Calculated properties

Ba8Mo8O23 (I4/mmm, No. 139) by r2SCAN → density 6.97 g/cm³, energy above competing phases 51 meV/atom, cohesive energy 5.81 eV/atom, states at Fermi level 0.24 per eV per atom